Calculated properties

crystal	symmetry	case	theory	result
LiPd2Ag2	P63/mmc	-	DFT (r2SCAN)	G 39 GPa; E-modulus 104 GPa
CrN	P63/mmc	-	DFT (r2SCAN)	calculated Eg 1.25 eV
ordered HgAs1.5P0.5	P21, #4	temperature: 300	derived from AMSET without the carriers' screening of phonons (r²SCAN's bands fitted to HSE06's, with spin-orbit coupling), and from the phonons' Boltzmann equation (r²SCAN)	peak p-type ZT at 600 K with the lattice thermal conductivity scaled from 300 K 2.05
NiPSe	Pbcn, #60	-	r²SCAN+rVV10	magnetic moment 0.00 μB/atom